{"compound": "As4 Bi1 Sb3 Se4", "space_group": "Cm", "method": "r²SCAN0", "remark": "doubtful: it includes the strain energy of another functional's geometry", "enthalpy of mixing ΔH_mix from the C2/m end members BiAsSe and SbAsSe [meV per atom]": 1.946}